Computed values

Q: What does DFT-r2SCAN give for Hf₇N₈ (P-1)?
A: The transport spin polarization (negative if minority spins dominate) is 0.00 %, the minimum directional plasma frequency is 4.12 eV, the maximum plasma frequency over all directions is 5.60 eV, the ρλ figure of merit is 15.8 10⁻¹⁶ Ω m², the resistivity–mean free path product along the most favorable axis is 12.4 10⁻¹⁶ Ω m² and the ρλ along the worst axis is 20.4 10⁻¹⁶ Ω m².

Q: What does DFT-r2SCAN give for MgAuIn (F-43m)?
A: The transport spin polarization (negative if minority spins dominate) is 0.00 %, the minimum directional plasma frequency is 7.66 eV, the maximum plasma frequency over all directions is 7.66 eV, the ρλ figure of merit is 10.0 10⁻¹⁶ Ω m², the resistivity–mean free path product along the most favorable axis is 10.0 10⁻¹⁶ Ω m² and the ρλ along the worst axis is 10.0 10⁻¹⁶ Ω m².

Task: estimate the r2SCAN+rVV10 result for Hf₃ZnN (Cmcm).
Answer: transport spin polarization (negative if minority spins dominate) 0.00 %, root-mean-square band velocity at EF 3.89 10⁵ m/s, minimum directional plasma frequency 2.62 eV, ρλ figure of merit 13.7 10⁻¹⁶ Ω m², resistivity–mean free path product along the most favorable axis 8.0 10⁻¹⁶ Ω m² and ρλ along the worst axis 27.5 10⁻¹⁶ Ω m²

Q: What does DFT-r2SCAN give for HoPdGa (Pnma)?
A: The transport spin polarization (negative if minority spins dominate) is 0.00 %, the minimum directional plasma frequency is 3.22 eV, the maximum plasma frequency over all directions is 4.38 eV, the ρλ figure of merit is 15.4 10⁻¹⁶ Ω m², the resistivity–mean free path product along the most favorable axis is 12.6 10⁻¹⁶ Ω m² and the ρλ along the worst axis is 24.0 10⁻¹⁶ Ω m².

Q: What does DFT-r2SCAN give for D0a TiCu₃?
A: The transport spin polarization (negative if minority spins dominate) is 0.00 %, the minimum directional plasma frequency is 3.13 eV, the maximum plasma frequency over all directions is 4.29 eV, the ρλ figure of merit is 12.6 10⁻¹⁶ Ω m², the resistivity–mean free path product along the most favorable axis is 8.7 10⁻¹⁶ Ω m² and the ρλ along the worst axis is 17.2 10⁻¹⁶ Ω m².

Task: estimate the r2SCAN+rVV10 result for Rb2HgAsBr6 (Fm-3m).
Answer: transport spin polarization (negative if minority spins dominate) 0.00 %, root-mean-square band velocity at EF 7.38 10⁵ m/s, minimum directional plasma frequency 2.80 eV, ρλ figure of merit 47.6 10⁻¹⁶ Ω m², resistivity–mean free path product along the most favorable axis 47.6 10⁻¹⁶ Ω m² and ρλ along the worst axis 47.6 10⁻¹⁶ Ω m²

Q: What does DFT-r2SCAN give for TaSi (Pnma)?
A: The transport spin polarization (negative if minority spins dominate) is 0.00 %, the minimum directional plasma frequency is 4.40 eV, the maximum plasma frequency over all directions is 6.20 eV, the ρλ figure of merit is 11.3 10⁻¹⁶ Ω m², the resistivity–mean free path product along the most favorable axis is 7.6 10⁻¹⁶ Ω m² and the ρλ along the worst axis is 15.1 10⁻¹⁶ Ω m².

Q: What does DFT-r2SCAN give for Li₂AgIn (F-43m)?
A: The transport spin polarization (negative if minority spins dominate) is 0.00 %, the minimum directional plasma frequency is 7.56 eV, the maximum plasma frequency over all directions is 7.56 eV, the ρλ figure of merit is 9.8 10⁻¹⁶ Ω m², the resistivity–mean free path product along the most favorable axis is 9.8 10⁻¹⁶ Ω m² and the ρλ along the worst axis is 9.8 10⁻¹⁶ Ω m².

Task: estimate the r2SCAN+rVV10 result for Rh₂In₂Sn (P-3m1).
Answer: transport spin polarization (negative if minority spins dominate) 0.00 %, root-mean-square band velocity at EF 7.25 10⁵ m/s, minimum directional plasma frequency 4.49 eV, ρλ figure of merit 12.4 10⁻¹⁶ Ω m², resistivity–mean free path product along the most favorable axis 10.8 10⁻¹⁶ Ω m² and ρλ along the worst axis 17.8 10⁻¹⁶ Ω m²

Q: What does DFT-r2SCAN give for Ca₄In₂N (I4₁/amd)?
A: The transport spin polarization (negative if minority spins dominate) is 0.00 %, the minimum directional plasma frequency is 1.44 eV, the maximum plasma frequency over all directions is 2.95 eV, the ρλ figure of merit is 36.6 10⁻¹⁶ Ω m², the resistivity–mean free path product along the most favorable axis is 27.0 10⁻¹⁶ Ω m² and the ρλ along the worst axis is 125.5 10⁻¹⁶ Ω m².

Task: estimate the r2SCAN+rVV10 result for MgAg2Zn (Fm-3m).
Answer: transport spin polarization (negative if minority spins dominate) 0.00 %, root-mean-square band velocity at EF 14.16 10⁵ m/s, minimum directional plasma frequency 8.97 eV, ρλ figure of merit 8.7 10⁻¹⁶ Ω m², resistivity–mean free path product along the most favorable axis 8.7 10⁻¹⁶ Ω m² and ρλ along the worst axis 8.7 10⁻¹⁶ Ω m²

Q: What does DFT-r2SCAN give for SrRh₄Si₃ (P2₁/m)?
A: The transport spin polarization (negative if minority spins dominate) is 0.00 %, the minimum directional plasma frequency is 1.83 eV, the maximum plasma frequency over all directions is 3.48 eV, the ρλ figure of merit is 23.7 10⁻¹⁶ Ω m², the resistivity–mean free path product along the most favorable axis is 17.4 10⁻¹⁶ Ω m² and the ρλ along the worst axis is 59.4 10⁻¹⁶ Ω m².